Simulation summary

Q: What does HSEsol give for the (100) surface plane of InMnF3 [Ama2, No. 40] (6.1 Å thick film) (remark: not the ground state)?
A: The largest local spin magnetic moment μ_spin is 4.351 μ_B.

Q: What does r2SCAN give for a neutral Te vacancy (next to 3 Cd and 1 Hg) in CdHgSTe [R3m] (32-atom cell)?
A: The average outward displacement of the defect's nearest neighbors is -0.391 Å and the greatest distance moved by any host atom is 2.551 Å.

Q: What does r²SCAN+D3(BJ) give for a neutral missing phosphorus atom (V_P) (site 5 of 7) in Ga4B3P7 [Cm, No. 8] (42 atoms per supercell, pure elements as reference)?
A: The E_f is 3.10 eV.

Task: estimate the r²SCAN+D4 result for the (110) surface plane of lithia [P42/mnm, No. 136] (9.1 Å thick film).
Answer: IP 3.32 eV

Task: estimate the HSE06 result for a neutral rhodium-on-hafnium antisite defect (Rh_Hf) in Hf3Rh3Ni2B [P-62m, No. 189] (27-atom host supercell).
Answer: density of states within about 0.4 eV of the Fermi energy 0.260 states/eV per atom

Task: estimate the HSE06 result for a neutral missing zirconium atom (V_Zr) (site 1 of 5) in HfZr5NbN7 [R3m, No. 160] (42-atom host supercell).
Answer: density of states within about 0.4 eV of the Fermi energy 0.257 states/eV per atom

Task: estimate the LDA result for a sheet of Fe2Ga2S5 [P63/mmc, No. 194] (2-layer-thick film) (remark: not the ground state).
Answer: spin polarization near the Fermi level -68.41 % and largest local spin magnetic moment μ_spin 3.158 μ_B

Task: estimate the EV93 result for LaYO4 [Cm, No. 8].
Answer: hole effective mass (harmonic mean over directions) 1.738 mₑ

Task: estimate the PBEsol result for Fe3Pt2Ni5 [P4/mmm, No. 123].
Answer: enthalpy of formation -0.04 eV atom⁻¹

Q: What does HSE06 give for a neutral Ba interstitial in BaZn2Bi2 [I4/mmm] (25-atom cell)?
A: The density of states within about 0.4 eV of the Fermi energy is 0.283 states/eV per atom.

Task: estimate the PBEsol result for the (101) surface of Pd4Ni [I4/mmm] (8.1 Å film) (remark: doubtful: two programs disagree under PBEsol).
Answer: density of states within about 0.2 eV of the Fermi energy 1.845 states/eV per atom and largest local spin magnetic moment μ_spin 0.947 μ_B

Task: estimate the HSE06 result for Mn substituting for Al (6-fold site) in δ-Al3Ni2 [P-3m1] (1 in 18).
Answer: density of states within about 0.4 eV of the Fermi energy 0.236 states/eV per atom, spin polarization near the Fermi level 1.92 %, total magnetic moment per cell 4.783 μ_B and largest local spin magnetic moment μ_spin 4.205 μ_B

Q: What does HSE06 give for Ir substituting for Hg in cinnabar (HgS) [P3221] (1 in 12)?
A: The theoretical max. energy gap near EF is 1.255 eV, the theoretical E_gap (HOMO-LUMO) is 1.255 eV, the total magnetic moment per cell is 1 μ_B and the largest local spin magnetic moment μ_spin is 0.585 μ_B.
When undoped HgS (red HgS, P3121) is measured, the band gap is 2.1 eV.

Q: What does r²SCAN+SOC give for Ca2Pd3AgAs4 [P-4m2, No. 115]?
A: The density of states within about 0.4 eV of the Fermi energy is 0.340 states/eV per atom.

Q: What does HSE06 give for a neutral missing copper atom (V_Cu) in SrCuGe [P-6m2, No. 187] (24 atoms per supercell, pure elements as reference) (remark: doubtful: it includes the strain energy of another functional's geometry)?
A: The E_f is 1.01 eV.

Q: What does r²SCAN+D3(BJ) give for the (311) surface plane of IrPt3 [Pm-3m, No. 221] (11.7 Å thick film)?
A: The theoretical bandgap energy is 0.00 eV.

Q: What does HSE06 give for the (10-10) surface plane of Sc2Zn2O5 [P-3m1, No. 164] (8.3 Å thick film)?
A: The conduction band minimum below the vacuum level is 3.39 eV.

Q: What does PBEsol give for MgCd2Hg2Te5 [R3m, No. 160] (remark: doubtful: the gap is so narrow that the bands may be crossed or inverted)?
A: The theoretical Eg^dir is 0.080 eV.

Q: What does r²SCAN+D4 give for a strontium-for-indium substitution (Sr_In) (3-fold site) in In3Se4 [R-3m, No. 166] (1 in every 12 substituted) (remark: doubtful)?
A: The density of states within about 0.4 eV of the Fermi energy is 0.177 states/eV per atom.

Q: What does HSE06 give for TiW5Al2 [P-4m2, No. 115]?
A: The theoretical bandgap energy is 0.00 eV.

Q: What does MACE-MPA-0 (machine-learned potential) give for HfPdCu [P4/mmm, No. 123]?
A: The Hill-averaged shear modulus GH is 59.53 GPa, the Young's modulus E in the Hill approximation is 156.6 GPa, the c11 is 182.7 GPa, the c12 is 133.1 GPa, the c13 is 96.24 GPa and the c33 is 258.2 GPa.

Q: What does LDA give for a neutral missing platinum atom (V_Pt) (site 2 of 4) in Ca2Pt7GaSi3 [I-4m2, No. 119] (26 atoms per supercell, pure elements as reference) (remark: doubtful: it includes the strain energy of another functional's geometry)?
A: The E_f is 2.49 eV.

Q: What does PET-OMat-S (machine-learned potential) give for CaMgAg4In2 [C2/m, No. 12] (remark: doubtful)?
A: The V/N is 20.9 Å³ per atom.

Q: What does r2SCAN give for a hafnium-for-titanium substitution (Hf_Ti) in titanium disilicide [C2/c, No. 15] (1 in every 10 substituted)?
A: The a is 3.542 Å, the lattice constant b is 13.64 Å, the cell parameter along the c axis is 3.572 Å, the mean distance between the dopant and its 10 nearest neighbours is 2.718 Å and the relative change in volume per atom is 1.570 %.